First-principles data

CsC$_2$O$_2$ (C2/m, #12), N incorporated on the C sublattice (NC), 1 in 16
functional: HSE06
calculated widest gap near the Fermi level: 2.175 eV
calculated gap between filled and empty levels: 2.175 eV
net spin moment of the cell: 1 μB
largest spin moment on one atom: 0.203 μB